the reaction Ru(C2H4)Cp(CO)2* → RuCp(CO)2* + C2H4* on Ru(0001) | rev-vdW-DF2 (remark: the barrier may be far too high, as the path may not begin at the reactant's lowest pose) | Ru-C separation at the saddle point for the dissociating bond 2.54 Å | imaginary frequency of the transition state (magnitude, rigid slab) 123 cm⁻¹ | Q_ads^TS (Bader, net) -1.07 e | ΔZPE‡ (forward) 0.00 eV